Simulation summary

1. cyclo[C(C(C)(CH3))CCC(C)CHCH]* on Ru(0001): rev-vdW-DF2 nearest-neighbour C_ads–Ru_surf distance 1.94 angstrom, max. C-C bond length (adsorbate) 1.49 angstrom